porous OSG (SiCOH) with CH3/Si = 2/3 (Si₂₇C₁₈O₄₅H₅₄ cell), reaction Si-CH3 + HBr → Si-Br + CH4 of one molecule with one Si-CH3 bond, for one representative 1.84 Å Si–C bond, attacked Si coordinated by 3 O and 1 C, leaving C by 3 H and 1 Si, at 110°, 111° and 112° to the breaking bond by r2SCAN+rVV10 (remark: the glass is a bond-switching model) → change in zero-point energy on forming the prereaction complex from the gas-phase molecule and the empty glass 0.05 eV, zero-point energy (ZPE) contribution to the transition state energy, referenced to the isolated molecule and the empty glass 0.10 eV, zero-point energy correction to the energy of reaction (from the gas-phase molecule and the empty glass, with the by-product released as free gas) 0.08 eV
gaseous HfCl, name: hafnium monochloride by binary-encounter-Bethe (BEB) theory on Hartree-Fock orbitals with an ωB97M-V threshold (remark: not checked against measurements; its ionization threshold is unsure) → Maxwellian electron-impact ionization rate coefficient at Te = 2 eV 1.5e-15 m³/s, Maxwellian electron-impact ionization rate coefficient at Te = 3 eV 7.2e-15 m³/s, Maxwellian electron-impact ionization rate coefficient at Te = 5 eV 2.9e-14 m³/s
silicon-rich hydrogenated amorphous silicon nitride (SiN:H) with 13% H (modelled as Si52N56H16), reaction Si-N + HCl → Si-Cl + H-N of one molecule with one Si-N bond, at one 1.73 Å bond picked as typical, with the attacked Si bonded to 1 H, 2 N and 1 Si, and the leaving N to 3 Si at angles of 108° and 127° to the bond by r2SCAN+rVV10 (remark: not checked against measurements; the glass is a bond-switching model) → energy of the molecular precursor state relative to the gas-phase molecule plus the empty glass -0.46 eV
first transition state in the aqueous cleavage of the Sn-O bond of Sn(CH3)(OH)2-OSn(OH)2CH3 (a cluster model of a tin-oxo resist) by HCl, 3 further explicit waters, etchant at 1 mol/L, its parts already together, a path on which the metal first binds the new group; at this point: Sn-Cl forms by ωB97M-V/SMD//B3LYP-D4 → Sn-O Wiberg bond order (bond to the leaving group) 0.55, intrinsic atomic orbital (IAO) charge on the Sn center 1.82 e, IAO-derived partial atomic charge on the O being displaced -0.86 e, Wiberg bond order (WBO) of the forming tin–chlorine bond 0.15
the product complex of the gas-phase ligand exchange Co(Me-amd)2 + Zn(C2H5)2 → Co(Me-amd)(C2H5) + Zn(Me-amd)(C2H5), quartet; Me-amd: N,N'-dimethylacetamidinate by ωB97X-D3(BJ) → d(Co–N) for the bond broken by the reaction 2.05 angstrom, Mayer bond order of the reaction's scissile Co–N bond 0.38, d(Zn–C) for the bond broken by the reaction 4.66 angstrom, Mayer bond order of the reaction's scissile Zn–C bond 0.00, d(Co–C) for the bond formed by the reaction 2.00 angstrom, Mayer bond index of the Co-C bond that the reaction creates 1.02
antipolar Pbca ZrO₂ (001) slab in vacuum (6 cation layers), Miller indices referred to the 10.1 × 5.3 × 5.1 Å cell, unpassivated, 1 Ti_Zr per 53 Å² surface cell, dopants in the second cation layer by PBEsol on r2SCAN+rVV10 geometries (remark: not checked against measurements; includes a lasting rearrangement of the host) → E_sol (from rutile TiO₂, releasing m-ZrO₂) 0.206 eV per Ti, change in vacuum-level offset upon doping (face nearer the dopants minus far face) 0.66 eV
monoclinic As2Se3 [P21/c], Ni on As's site, on the 4e site with 3 Se neighbours at a mean 2.42 Å by r2SCAN+rVV10 → Ni–Se nearest-neighbour bond length for charge 0 2.34 angstrom, off-centre displacement of the Ni atom at charge 0 0.33 angstrom, Ni–Se nearest-neighbour bond length for charge -1 2.37 angstrom, off-centre displacement of the Ni atom at charge -1 0.35 angstrom, Ni–Se nearest-neighbour bond length for charge -3 2.30 angstrom, off-centre displacement of the Ni atom at charge -3 1.24 angstrom
4H-SiC (space group P6₃mc) in which Zn replaces 2.78% of the Si atoms (1.3×10²¹ cm⁻³), ordered neutral h-site dopants, 4 C neighbors, undoped-host lattice (r2SCAN), site sym. 3m, w/o SOC by HSE06 on r2SCAN geometries (remark: not checked against measurements; another form is close in energy, and other methods may prefer it) → calculated E_LUMO − E_HOMO of the doped cell over the sampled k-points 0.098 eV
AbC/BcA-stacked ZrSSe over ZrS₂ (Se, Zr and S planes from the bottom up), sites labeled bottom to top, uppercase for anions and lowercase for cations, strained to the same lattice parameter by r2SCAN+rVV10 (remark: not checked against measurements) → calculated bandgap 0.88 eV
La substituting for W in amorphous W₂C, unweighted average over sites by PBEsol on r2SCAN geometries (remark: not checked against measurements; a learned potential made the glass; some hops differ from the host atom's; only 2 sites gave a value; sites were chosen for an easy hop of the host's atom) → E_bind to an adjacent W vacancy (> 0 for attraction) 1.49 eV
PbZr₀.₅Ti₀.₅O₃(001) thin-film capacitor (polar tetragonal P4mm phase) with Co-terminated CoAl(001) electrodes at zero bias (short circuit), 17 cation planes thick, ending in (Zr,Ti)O2, ordered alloy, CsCl-type CoAl strained to fit the film, abrupt single-domain model by r2SCAN+rVV10 (remark: this method missed its lab check; sensitive to spin; a band edge is near the Fermi level in r2SCAN+rVV10, so carriers may spill into the film; includes any change in the interface's bonding) → change in electron Schottky barrier height on polarization reversal (P away from minus toward the electrode) 1.32 eV, λ_eff 0.079 angstrom
polar orthorhombic (Pca21) HfO2 with Ho on 18.8% of the cation sites and compensating vacancies on 4.69% of the O sites, stress-free, one quasi-random Hf26Ho6O61 cell by r2SCAN+rVV10 (remark: the polar phase is strongly distorted) → mean static relative permittivity at constant strain 24.6, clamped static relative permittivity along a (long axis) 20.7, static relative permittivity εr along the b axis at constant strain 23.5, εc at fixed strain (static, polar axis) 29.7
Ti at the coincidence interface of Rh(111) with bcc Ta(110), one solute atom per 0.75 nm², matched at 6:5 surface cells, rotated by 19.5°, Ta strained by -0.4% and -2.4% by RPBE (remark: not checked against measurements; an idealized interface, with no sites tried inside the Ta) → min E_seg vs. substitutional solute in bulk Rh (E_seg < 0: segregation favored) 0.04 eV
solid Ba(C5Me5)2(thf)2, molecular solid crystallizing in C2/c, primitive cell containing 4 formula units by PBE0-D4//rev-vdW-DF2 (remark: the same calculation in rev-vdW-DF2 missed its lab check on differences between like compounds; melting and decomposition are ignored; this method overstates metal-organics' vapor pressures, on average over tenfold) → log10(p_vap/Pa) at 25 °C -6.9, log10(p_vap/Pa) at 200 °C 3.1, log10(p_vap/Pa) at 250 °C 4.7, log10(p_vap/Pa) at 300 °C 6.0, sublimation temperature at 1 Torr vapor pressure 447 K
amorphous Si2N2O with 1.7 NH2, 3.4 OH and 3.4 NH per nm², etch step (*N)(*O)2Si(NH2) + H2O(g) → (*N)(*O)Si(NH2)(OH) + *OH (H2O breaking the Si-O back bond), at the Si that starts bonded to O at 1.63, O at 1.64, N at 1.71 and N at 1.72 Å, whose 1.63 Å bond breaks, 1.18 nm² cell by transition-state theory on rev-vdW-DF2//r2SCAN+rVV10 (remark: r2SCAN+rVV10 missed its lab check on barriers; a higher saddle may lie on the way; its edge-sharing tetrahedra may be unusually reactive; one patch of a glass that a learned potential made; one site of one small amorphous model; the surface is metastable, as it has a lower form) → log base 10 of the number of barrier crossings per second per open site from the gas at 250 °C and 1 Torr -4.7, log base 10 of the number of barrier crossings per second per open site from the gas at 600 °C and 1 Torr -2.0, log₁₀[k(25 °C)/s⁻¹] for reaction from the adsorbed complex -11.6, log₁₀[k(250 °C)/s⁻¹] for reaction from the adsorbed complex -1.3, log₁₀[k(600 °C)/s⁻¹] for reaction from the adsorbed complex 4.2
reaction HfH(cyclo[CCHCHCHCH])Cp(NH)Cl* → HfH(cyclo[CCHCHCHCH])Cp(NH)* + Cl* on Hf/N-terminated HfN(100) by r2SCAN+rVV10//rev-vdW-DF2 (remark: this method puts whole depositions too far uphill) → reaction energy at infinite separation of the adsorbed species -0.12 eV
adsorbate-free Ag(111), band of the rock of CH3 bonded to Si (mixed with the antisymmetric Si-C stretch of CH3 bonded to Si; the 2nd highest in wavenumber of 3 such; 2 modes per cell) at the reacting site after the step SiMe3(NMe2) → SiMe3* + NMe2*, simulation cell of 1.2 nm² by r2SCAN+rVV10 (remark: not checked against measurements; the product may have lower forms) → infrared band strength per cell for out-of-plane polarisation 0.1 km/mol
non-polar orthorhombic (Pbcn) Hf0.75Zr0.25O2 with Gd on 6.25% of the cation sites and compensating vacancies on 1.56% of the O sites, stress-free, one quasi-random Hf23Zr7Gd2O63 cell by r2SCAN+rVV10 → effective number of nearest neighbors of O 2.9, mean bond distance of O to its bonded neighbours 2.087 angstrom
θ-aluminium oxide [C2/m, No. 12], Ga incorporated on the Al sublattice paired with N incorporated on the O sublattice (GaAl–NO), 0 charge state, total spin 1/2, 4-coordinate Al site (average Al–O distance 1.77 Å) and 3-coordinate O site (average O–Al distance 1.79 Å), approximate point group C1 by HSE06 → total spin population on the Al atoms 0.00 electrons, total spin population on the Ga atoms 0.00 electrons, total spin population on the N atoms 0.86 electrons, total spin population on the O atoms 0.14 electrons
amorphous HfO₂ surface with F at an areal density of 6.7 atoms/nm², surface O atom (bonded to 2 Hf, and to O of the adsorbate; 2.3 Å below the adsorbate-free surface's top heavy atom) beside adsorbed atomic O, adsorbate coverage of 0.84 per nm² by HSE06 ΔSCF on r2SCAN+rVV10 geometries (remark: its lab check passed, but had no case like this; one small patch, and a learned potential made the glass; the surface is metastable, as it has a lower form; a bond of the surface opens; less sure, as electrons probably drifted into a level that the hole pulls down) → BE(O 1s) relative to E_vac of the surface prior to adsorption (single-line experimental calibration) 538.15 eV, O 1s chemical shift referenced to the substrate's own O 1s line 2.52 eV
SiBrI₂ adsorbed on Si-terminated ZrSi₂(021) (c < a < b) by r2SCAN+rVV10//rev-vdW-DF2 (remark: the same calculation in rev-vdW-DF2 missed its lab check; some starts fell apart, so it may be short-lived) → ΔEf [HBr(g)/SiH₄(g)/HI(g)/H₂(g) reference] -3.65 eV
aqueous-phase Si–N bond scission by F⁻/NH₄⁺ in the SiN_x model cluster Si(NH₂)F₂-NHSiH₃, microsolvated by 3 additional H2O, c(preassociated etchant) = 1 mol/L, competing associative path, not the lowest path found by ωB97M-V/C-PCM//B3LYP-D4 (remark: this method missed its lab check; the vibrations don't confirm a saddle; ωB97M-V's Si-N barriers are far below those from measured etch rates) → ΔG‡ at 25 °C (maximum rise in G from the reactants or any prior minimum) 37.7 kJ/mol
α-cristobalite SiO2(101) with 4.9 single silanols per nm², band of the symmetric Si-C stretch of CH3 bonded to Si (one mode per cell) at the reacting site after the step O-H* + SiMe3(NMe2) → O-SiMe3* + HNMe2, 1.6 nm² cell by rev-vdW-DF2 (remark: such values missed their lab check in r2SCAN+rVV10; the product may have lower forms; less sure, as it couples to atoms that were held) → harmonic frequency 581 cm^-1
elemental silicon (Si) [Fd3̄m, No. 227], Mg replacing Si at a full screw dislocation, Burgers vector 1/2⟨110⟩, line along ⟨110⟩, core structure: glide set, reconstructed with a double period, one defect per 15.4 Å of line by r²SCAN (remark: this method missed its lab check) → defect–dislocation interaction energy, attraction counted as positive, Fermi energy 0.21 eV above the valence band edge 1.41 eV, defect–dislocation interaction energy, attraction counted as positive, Fermi energy 0.57 eV above the valence band edge 1.19 eV